DFT results

formula, symmetry, method, mean atomic volume [Å3/atom]
orthorhombic ReCo2Ir, Cmcm, DFT-r2SCAN, 12.4